Computed values

| compound | symmetry | case | theory | remark | work function [eV] | lab value |
|---|---|---|---|---|---|---|
| TiS | - | film, in (10-10) orientation,, ca. 8 Å thick, outermost sulfur exchanged for oxygen | r2SCAN meta-GGA | - | 2.48 | - |
| Ti3Sn2Sb2(001) surface | C2/m, monoclinic | 5.4 Å thin film | DFT (PBEsol) | - | 4.42 | - |
| NbRuCoAl | P4mm | (110) surface, 6.5 Å film | DFT (PBE) | - | 4.66 | - |
| Ti2TaW3(11-20) surface | P3m1, trigonal | 6.7 Å thin film | r2SCAN meta-GGA | - | 4.76 | - |
| TiZrCN(110) surface | P4/mmm, tetragonal | 9.0 Å thin film | DFT-LDA | - | 3.50 | - |
| CuO(101) surface | P42/mmc, tetragonal | 10.1 Å thin film | DFT (PBEsol) | - | 5.47 | CuO (tenorite, C2/c): work function 5.3 eV |
| MoReS2Te2 | Imm2 | (110) surface, 5.0 Å film | r2SCAN+rVV10 | - | 4.81 | - |
| LiAg2Cd(110) surface | Fm-3m, cubic | 7.0 Å thin film | revPBE+D3(BJ) | - | 3.80 | - |
| Ir4Pt | I4/m | (110) surface, 12.9 Å film | DFT (PBEsol) | - | 5.21 | - |
| TaN | P-62m | (10-10) surface, 6.0 Å film | DFT (PBEsol) | - | 3.74 | TaN (phase not stated): work function 4.3 eV (film, approximate, gate metal) |
| ScVC2(11-20) surface | R-3m, rhombohedral | 9.2 Å thin film | DFT (PBE) | - | 3.49 | - |
| LaIn3(111) surface | Pm-3m, cubic | 8.2 Å thin film | PBEsol+D3(BJ) | - | 3.55 | - |
| Ti2MoSi6(001) surface | C222, orthorhombic | 19.6 Å thin film | DFT (PBE) | - | 3.73 | - |
| AlCu(10-10) surface | R-3m, rhombohedral | 6.4 Å thin film | DFT (PBEsol) | - | 4.39 | - |
| NbW3(010) surface | Cmmm, orthorhombic | 9.0 Å thin film | DFT (PBE) | - | 4.78 | - |
| TiMo2RuN2 | Imm2 | (100) surface, 4.2 Å film | r2SCAN+rVV10 | - | 3.88 | - |
| nickeline (NiAs) | - | (11-20) facet, 7.3 Å thin film | DFT (PBE) | - | 4.88 | - |
| oP10-FeB4(010) surface | - | 5.3 Å thin film | DFT-LDA | doubtful | 6.18 | - |
| ordered NiGe0.5Si0.5(100) surface | Pmn21, orthorhombic | 6.8 Å thin film | optB88-vdW | - | 4.59 | - |
| TaTiSi2 | - | film, in (010) orientation,, ~10 Å thick, indexed on the ordered crystal's axes, outermost Ta replaced by Hf | DFT (PBE) | - | 3.80 | - |
| 1T-TiSe2 | P-3m1 | sheet, 2 layers | r2SCAN+rVV10 | - | 5.49 | - |
| ScInN2 | P4/mmm | (110) surface, 6.8 Å film | DFT (PBEsol) | - | 3.90 | - |
| Sc3Al(0001) surface | P63/mmc, hexagonal | 9.9 Å thin film | r2SCAN+rVV10 | - | 3.83 | - |
| FeSb2(001) surface | Pnnm, orthorhombic | 7.8 Å thin film | DFT (PBE) | doubtful | 4.29 | - |
| ordered Sc0.75In0.25N(010) surface | C2/m, monoclinic | 4.9 Å thin film | optB88-vdW | - | 3.89 | - |
| CsCl-type TiRu(110) surface | - | 13.1 Å thin film | DFT-LDA | - | 4.70 | - |
| Ag2CuSn(100) surface | Pmmn, orthorhombic | 7.1 Å thin film | DFT (PBE) | - | 4.44 | - |
| TaNbCN | P3m1 | (11-20) surface, 9.0 Å film | DFT (PBEsol) | - | 4.25 | - |
| α-NiS(10-10) surface | P63/mmc, hexagonal | 11.8 Å thin film | vdW-DF-C09 | - | 5.29 | - |
| K2PbPCl | Cmmm | (100) surface, 6.5 Å film | DFT (PBE) | - | 2.69 | - |
| NbP | I41md | (110) surface, 4.7 Å film | DFT (PBEsol) | - | 4.70 | - |
| δ′-Ti2N(110) surface | - | 7.3 Å thin film | DFT (PBE) | - | 3.32 | - |